Simulation summary

SrAu₂Se₄ (space group I4₁/a, no. 88) was studied in LDA, where its direction-averaged hole mass mh (harmonic mean) equals 1.082 m₀.
ordered MoSe₁.₅Te₀.₅ (space group P3m1, no. 156) was studied in optB88-vdW, where its average volume per atom equals 22.8 A^3/atom.
Within PBEsol, AuCuSn₂ (space group Imm2, no. 44) (-0.5% uniaxial strain along [010]) is found to have an average volume per atom of 20.4 A^3/atom.
Within rigid-ion Morse (force field), Ba₂TiSnO₆ (space group P4/mmm, no. 123) (+1% biaxial strain in the (001) plane) is found to have an average volume per atom of 13.6 A^3/atom.
GeBiSbTe₄ (space group R3m, no. 160) (-0.8% uniaxial strain along [1-100]) was studied in rev-vdW-DF2, where its average transverse strain equals 0.250 %.
ordered Ge₀.₇₅Sn₀.₂₅O₂ (space group P2/m, no. 10) was studied in CHGNet 0.3.0+D3(BJ) (machine-learned potential), where its average volume per atom equals 10.3 A^3/atom.
Ti₃SnS₈ (space group P4̄m2, no. 115) was studied in SevenNet-0 (machine-learned potential), where its average volume per atom equals 19.0 A^3/atom.
Within revTPSS, BiAlPAs (space group Pmm2) (remark: doubtful) is found to have a DOS within ~0.2 eV of EF of 0.173 states/eV per atom.
silver selenide (space group Cmce, no. 64) was studied in TPSS, where its DOS within ~0.2 eV of EF equals 0.063 states/eV per atom.
CdZnW2O8 (space group P2) (-0.8% biaxial strain in the (100) plane) was studied in PBEsol+U, where its me* equals 1.83 m₀.
Within PBEsol, SrZrCo4As4 (space group C2/m) (spins ferromagnetic) is found to have a formation energy from the elements of -0.58 eV/atom.
rorisite (CaFCl) (space group P4/nmm) was studied in PBEsol (remark: without LO-TO splitting), where its highest Γ-point phonon frequency equals 339 cm-1.